## NbWN2Cl2 in Cm, sheet, 1 layer
DFT-LDA results
density of states N(E) averaged over approximately E$_F$ ± 0.2 eV: 0.287 states/eV per atom